First-principles data

* low-density amorphous InGaZnO4 (4.75 g/cm³), In atom (bonded to 4 O; to 5 O without the defect; 2.32 Å from the defect) at an O vacancy (charge +2; the missing O was bonded to 1 In and 2 Zn; nearest metals In at 2.3 Å, Zn at 2.5 Å, Zn at 2.8 Å, Ga at 3.2 Å and Ga at 3.4 Å): r2SCAN (remark: not checked against measurements; a learned potential made the glass; without the cell's charged background, about 0.2 eV higher per unit of positive charge; with the core hole its sign may differ) initial-state In 1s core-level binding energy shift relative to the In average in the defect-free film 0.92 eV, initial-state chemical shift of the In 1s XPS binding energy from the same atom's defect-free value 1.38 eV